compound & functional & remark & result \\
\hline
Hf3Si2 on Si(001), with segregated P & r²SCAN with HSE06 band edges & this method failed its lab check & Φ_Bn 0.27 eV; Φ_Bp 0.85 eV \\
cubic Nb3Sn (110) grown on rhombohedral TeO3 (01-12) & r²SCAN+rVV10 & this method failed a lab check: work of separation & work per unit area to separate the interface into two free surfaces 4.08 J/m2 \\
Cmce BaSiN2(010) on Fm-3m SrO(100) & r²SCAN+rVV10 with HSE06 band edges & - & valence band offset E_v(BaSiN2) − E_v(SrO) 2.38 eV; conduction band offset E_c(BaSiN2) − E_c(SrO) 1.74 eV \\
Tb0.6In0.4O1.5 on single-layer WSe2 & dielectric-dependent PBE0 & a learned potential made the glass; this method failed its lab check; 4f levels left out & theoretical band-gap energy of the gate insulator 4.255 eV \\